Computed values

At the B3LYP-D4/C-PCM level, the second transition state in the aqueous cleavage of the Ga-O bond of Ga(OH)2(H2O)-OSi(OH)3 (a cluster model of a silicate of Ga) by HF with H3O⁺ (3 further explicit waters, etchant at 1 mol/L, its parts already together, a path on which the metal first binds the new group; at this point: H transfer) shows a length of the Ga–O bond to the leaving group of 2.002 angstrom and an imaginary frequency magnitude of 457 cm⁻¹. According to RPBE//rev-vdW-DF2, the reaction WH(Cp)* → WH* + (Cp)* on W(110) has a forward barrier Ea,fwd, referenced to the adsorbed reactant of 1.13 eV. According to r2SCAN+rVV10, substitutional Ru on the Hf site in freestanding 1T-HfS₂ monolayer has a q at EF = E_VBM + Eg/2 of -1 e. At the r2SCAN meta-GGA level, an O atom (bonded to 1 Ga and 3 Zn; 3.08 Å from the defect) at interstitial H (charge -1; as H on metal; nearest metals Zn at 1.6 Å, Zn at 1.8 Å, Zn at 2.8 Å, Zn at 3.2 Å and Ga at 3.3 Å) in amorphous gallium zinc oxide with an atomic Ga:Zn ratio of 1:2 (remark: not checked against measurements; a learned potential made the glass; usually not the lowest form at this charge; includes a lasting rearrangement of the glass; without the cell's charged background, about 0.2 eV higher per unit of positive charge; with the core hole its sign may differ) shows an initial-state O 1s core-level binding energy shift relative to the O average in the defect-free film of -0.26 eV and an initial-state chemical shift of the O 1s XPS binding energy from the same atom's defect-free value of 0.10 eV. According to r2SCAN+rVV10//PBE0-D3(BJ), the gas-phase reaction CH3C(CH3)NC(CH3)O → CH3C(CH3)N + CH3CO (remark: not checked against measurements) has a ΔrH(298 K) of 305.8 kJ mol⁻¹. According to r2SCAN+rVV10 with spin–orbit coupling, substitutional W on the Pt site in freestanding 1T-PtSe₂ monolayer (remark: such values missed their lab check) has an E(+1/0) - E_VBM of 0.37 eV, a donor ionization energy (+1/0) of 1.03 eV, an absolute (+1/0) transition level (vacuum level = 0) of -5.38 eV, an acceptor ionization energy (0/-1) of 1.21 eV, an E_CBM - E(0/-1) of 0.19 eV and an absolute (0/-1) transition level (vacuum level = 0) of -4.54 eV. At the r2SCAN+rVV10 level, BuOH adsorbed on bare α-MoO3(010) (coverage 0.77 per nm², intact) shows a shortest H···O hydrogen-bond distance in O-H···O, adsorbate as donor of 2.10 angstrom and a largest change in d(C–O) from the free to the adsorbed molecule of 0.010 angstrom. According to LAK on r2SCAN geometries, an O atom (bonded to 1 Ga and 3 Zn; 2.96 Å from the defect) at interstitial H (charge -1; as H on metal; nearest metals Ga at 1.6 Å, In at 2.2 Å, Zn at 3.2 Å, Zn at 3.3 Å and Zn at 3.3 Å) in a-InGaZnO (In:Ga:Zn = 3:1:2) (remark: such values missed their lab check; a learned potential made the glass; usually not the lowest form at this charge; the sign means little, as η is near 1) has a ¹⁷O QCC (C_Q) of -3.63 MHz. At the r2SCAN on r2SCAN+rVV10 geometries level, the reaction Si-O + H2 → Si-H + H-O of one molecule with one Si-O bond in Si₃₆O₇₅H₆ model of amorphous SiO₂ with a 1:6 OH-to-Si ratio (at one 1.61 Å bond picked as typical, with the attacked Si bonded to 4 O, and the leaving O to 2 Si at an angle of 157° to the bond) (remark: barely checked against measurements; the glass is a bond-switching model; probably about 0.2 eV too low, to judge by coupled cluster on molecules) shows a transition state energy ETS (referenced to the free gas and pristine glass) of 2.72 eV and an Ea (from the molecule's lowest state next to the bond) of 2.25 eV. At the r2SCAN meta-GGA level, the 96 O atoms in a-InGaZnO₄ (defect-free, quenched sample 3) (remark: not checked against measurements; a learned potential made the glass) shows an initial-state ΔBE(O 1s), avg. of the 4 atoms bonded to 2 Ga + 1 Zn vs. avg. of all O of -0.03 eV, a mean initial-state ΔEB(O 1s) for the 3 sites with O–Ga coordination number 3 (zero at the mean of all O sites) of 0.36 eV, an initial-state ΔBE(O 1s), avg. of the 4 atoms bonded to 1 Ga + 2 Zn vs. avg. of all O of -0.10 eV, an initial-state ΔBE(O 1s), avg. of the 10 atoms bonded to 2 In + 1 Ga vs. avg. of all O of -0.29 eV, a mean initial-state O 1s BE of the 8 atoms with a first shell of 2 In, 1 Ga and 1 Zn minus that of all O atoms of 0.19 eV and an initial-state ΔBE(O 1s), avg. of the 3 atoms bonded to 2 In + 1 Zn vs. avg. of all O of -0.23 eV. According to r2SCAN-D4//ωB97X-D3(BJ), gaseous RuI(CO)3 (name: tricarbonyliodoruthenium) (remark: not checked against measurements; probably a little low, as the bonds to iodine come out too short) has an EA_v of 2.62 eV and a VDE (anion) of 3.62 eV. According to r2SCAN molecular dynamics, one impact of a neutral 35 eV Ar atom on rearranged amorphous Si₃N₄ with NH₂ and NH groups (incident along the normal, aimed at a point 0.1 Å from the middle of the widest gap between the top atoms, on a line that passes 1.87 Å from H 2.1 Å below the top and 0.54 Å from N 3.1 Å below the top, slab at 0 K, depths below the host's highest atom, negative above it) (remark: the total energy wasn't well conserved; one trajectory, not a mean; a learned potential made the glass) has a potential energy change at 42.4 fs of 15.79 eV, a potential energy change at 96.5 fs of 19.41 eV, a potential energy change at 208.5 fs of 13.80 eV, a potential energy change at 254.4 fs of 11.10 eV and a potential energy change at 313.1 fs of 9.46 eV. At the TASK on r2SCAN geometries level, the P63mc phase of ZnO incorporating 1.2×10²¹ I atoms per cm³ in place of 2.78% of its O atoms (periodic array of neutral dopants, at the undoped r2SCAN lattice, no spin-orbit coupling) (remark: not checked against measurements) shows an εF − εc for rigid undoped-host bands at matched electron concentration of 1.139 eV and a rigid-band density of states at the Fermi level of the undoped host at the same electron concentration of 2e+21 per eV per cm³. According to r2SCAN meta-GGA, TiPdSi (space group Pnma) (r2SCAN structure, axes b < a < c) has an a-axis ρ₀λ figure of merit in the constant-mean-free-path approximation of 124 ×10⁻¹⁶ Ω m², a b-axis ρ₀λ figure of merit in the constant-mean-free-path approximation of 89.0 ×10⁻¹⁶ Ω m², a c-axis ρ₀λ figure of merit in the constant-mean-free-path approximation of 111 ×10⁻¹⁶ Ω m² and a ρλ product (constant mean free path, from the direction-averaged conductivity) of 106 ×10⁻¹⁶ Ω m². According to DFT-LDA, tetragonal (P42/nmc) ZrO₂ doped with Mo on 12.5% of the cation sites and charge-compensating vacancies on 6.25% of the cation sites (stress-free, one quasi-random Zr26Mo4O64 cell) (remark: the same calculation in r2SCAN+rVV10 missed its lab check; the tetragonal cell is distorted, and is tetragonal only on average) has a relative energy with respect to the ferroelectric Pca2_1 phase of -15.4 meV per formula unit. At the rev-vdW-DF2 level, AlF* on Ir(111) (remark: this method missed its lab check) shows an energy of adsorption (negative = exothermic) of -3.39 eV and a formation energy relative to Al(s), HF(g) and H₂(g) of -3.34 eV. According to optB88-vdW//rev-vdW-DF2, the splitting of adsorbed SiI₂N(C(CH₃)(NCH₃))(CH₃) into surface-bound SiI₂ and N,N'-dimethylacetamidinate fragments on the CoSi₂(111) face terminated by silicon (Me-amd: N,N'-dimethylacetamidinate) (remark: not checked against measurements) has a surface reaction energy ΔE, each adsorbate in its own cell of 0.29 eV. At the r2SCAN + T-matrix and Boltzmann transport level, Sb_{Ga} in GaP (charge +2, no free-carrier scattering, 1e20 defects/cm³) (remark: this method missed its lab check on dopants that give free carriers; the defect's scattering is probably a little low) shows a lattice thermal conductivity κL at 300 K for a boundary mean free path of 20 nm of 6.56 W/(m K), a lattice thermal conductivity κL at 300 K for a boundary mean free path of 100 nm of 15.3 W/(m K) and a lattice thermal conductivity κL at 300 K for a boundary mean free path of 1000 nm of 33.5 W/(m K). According to rev-vdW-DF2, the reaction Ti(CH3)2Cp2* + H* → Ti(CH3)Cp2* + CH4* on Al-terminated Al3Ti(110) (remark: this method missed its lab check) has a barrier height from the separately adsorbed reactants of 1.36 eV. According to rev-vdW-DF2, Ni_2 supported on non-terminated Ge(100) with a p(2×2) buckled-dimer structure (lowest form found, including any reaction with the surface) (remark: the same calculation in r2SCAN+rVV10 missed its lab check; an atom lies within the surface; it reacts with the surface, and a lower structure may well be missing; the program warned about an electronic state) has a cluster binding energy per atom with respect to atoms in vacuum (> 0 if bound) of 4.56 eV. According to transition-state theory with Eckart tunneling on r2SCAN-D4//ωB97X-D3(BJ), the gas-phase ligand exchange SiH(CH3)3 + Si2H6 → SiH2(CH3)2 + CH3SiH2SiH3 (remark: not checked against measurements) has a log10 k_HPL at 100 °C (k in cm³/molecule/s) of -54.3, a log10 k_HPL at 200 °C (k in cm³/molecule/s) of -46.0, a log10 k_HPL at 300 °C (k in cm³/molecule/s) of -40.5 and a log10 k_HPL at 400 °C (k in cm³/molecule/s) of -36.7. According to r2SCAN+rVV10//rev-vdW-DF2, SiI₃CH₃ adsorbed on Si-terminated t-MoSi₂(112) (remark: the same calculation in rev-vdW-DF2 missed its lab check) has an energy of adsorption (negative = exothermic) of -0.79 eV and a formation energy (gas-phase reference states: CH₄, SiH₄, HI, H₂) of -2.82 eV. According to rev-vdW-DF2 with spin-orbit coupling, bilayer In₂S₃ in the α-In₂Se₃ structure with oppositely polarized layers (tetrahedral sides inward, AcBbA BcCaB stacking) (sites lettered from the bottom, anions in capitals, doped by two symmetric gates, carriers at 300 K, atoms held fixed) (remark: not checked against measurements; rough if the carriers fill a light pocket) has an EF − EV at p = 3×10¹³ cm⁻² of 41 meV, an EF − EV at p = 1×10¹³ cm⁻² of 70 meV, an EF − EV at p = 0.3×10¹³ cm⁻² of 101 meV, a Fermi energy measured from the conduction band edge at a sheet electron density of 0.3×10¹³ cm⁻² of 31 meV, a Fermi energy measured from the conduction band edge at a sheet electron density of 1×10¹³ cm⁻² of 98 meV and a Fermi energy measured from the conduction band edge at a sheet electron density of 3×10¹³ cm⁻² of 295 meV. According to r2SCAN+rVV10, a ferroelectric Pca2_1 Hf₀.₅Zr₀.₅O₂(001) film sandwiched between Ti-terminated TiN(111) electrodes under short-circuit conditions (8 cation planes thick, ordered alloy, at -1% biaxial strain, rock-salt TiN strained to fit the film, abrupt single-domain model, polarization counted from cubic fluorite) (remark: not checked against measurements) has a principal strain ε_min of the electrode constrained to the film lattice (negative if compressive) of 0.2 % and a major principal strain imposed on the electrode to fit the film (positive in tension) of 0.4 %.